Calculated properties

- Dy2Mn12P7 in P-6, (21-30) face: DFT (r2SCAN) specific surface energy 1.59 J/m^2
- Sr3SiO5 in I4/mcm, (101) surface: DFT (r2SCAN) (remark: may be polar) specific surface energy 1.38 J/m^2
- Cu2ZnGeTeS3 in P1, (011) surface: r2SCAN+rVV10 specific surface energy 0.58 J/m^2
- ordered In0.875Al0.125P in F-43m, (3 3 1) face: r2SCAN+rVV10 (remark: may be polar) specific surface energy 1.06 J/m^2
- AcRh2Sn2 in P4/nmm, (112) surface: DFT (r2SCAN) specific surface energy 1.10 J/m^2
- RuTeSe in P2_13, (1 1 0) face: r2SCAN+rVV10 specific surface energy 1.46 J/m^2
- Gd2Mo4O15 in P-1, (1 0 -1) face: DFT (r2SCAN) specific surface energy 0.53 J/m^2
- La2Rh in Pnma, (010) surface: DFT (r2SCAN) specific surface energy 0.82 J/m^2
- Ca2Pd2Bi in P4/mbm, (2 2 1) face: DFT (r2SCAN) specific surface energy 0.75 J/m^2
- cubic perovskite SrFeO3 in Pm-3m, (211) surface: DFT (r2SCAN) specific surface energy 1.12 J/m^2
- Y3Rh4Hg in R-3m, (01-15) surface: DFT (r2SCAN) specific surface energy 1.51 J/m^2
- double perovskite Ba2NiMoO6 in Fm-3m, (2 1 0) face: r2SCAN+U specific surface energy 1.14 J/m^2
- NbMoB in Cmcm, (101) surface: DFT (r2SCAN) specific surface energy 3.07 J/m^2
- GdCo4B4 in P4_2/nmc, (2 1 1) face: DFT (r2SCAN) specific surface energy 2.34 J/m^2
- NaSn3Se4 in I4/mmm, (1 0 5) face: r2SCAN+rVV10 specific surface energy 0.37 J/m^2
- ScPt2Si in Cmcm, (1 3 2) face: r2SCAN+rVV10 specific surface energy 2.07 J/m^2
- KLi2BO3 in Pnma, (1 1 1) face: r2SCAN+rVV10 specific surface energy 0.68 J/m^2
- Heusler MgPd2Sb, (3 3 1) face: DFT (r2SCAN) (remark: perhaps lowered by a distortion) specific surface energy 0.87 J/m^2
- PaPb3 in Pm-3m, (1 1 1) face: DFT (r2SCAN) specific surface energy 0.61 J/m^2
- Sr2Ni5Zn5 in Pmmm, (012) surface, no spin: DFT (r2SCAN) specific surface energy 1.19 J/m^2
- Hf2NiAs in P2_1/m, (0 1 2) face, ISPIN = 1: r2SCAN+rVV10 specific surface energy 1.85 J/m^2
- La7Nb3W4O30 in R3, (11-20) surface: DFT (r2SCAN) specific surface energy 0.55 J/m^2
- InAl2N3 in Cmc2_1, (3 1 0) face: r2SCAN+rVV10 specific surface energy 2.26 J/m^2
- Y2CTe in P6_3/mmc, (10-11) face: DFT (r2SCAN) specific surface energy 0.99 J/m^2
- Ti11O18 in P1, (1 2 -3) face: DFT (r2SCAN) specific surface energy 1.29 J/m^2
- AgCuCdSiSe4 in Pc, (2 3 0) face: DFT (r2SCAN) (remark: perhaps lowered by a distortion) specific surface energy 0.24 J/m^2
- stannite CuZn2GaSe4, (1 0 2) face: r2SCAN+rVV10 specific surface energy 0.59 J/m^2
- SbTeSe3 in P-1, (2 1 3) face: r2SCAN+rVV10 (remark: perhaps lowered by a distortion) specific surface energy 0.28 J/m^2
- Y2Fe12Co5 in R-3m, (0001) face: DFT (r2SCAN) specific surface energy 2.22 J/m^2
- BaSb2O(BO3)2 in Cmcm, (0 0 1) face: DFT (r2SCAN) specific surface energy 0.04 J/m^2
- KAlTe2 in I4/mcm, (1 0 0) face: DFT (r2SCAN) specific surface energy 0.20 J/m^2
- Hg2TeO4 in C2/c, (010) surface: r2SCAN+rVV10 specific surface energy 0.38 J/m^2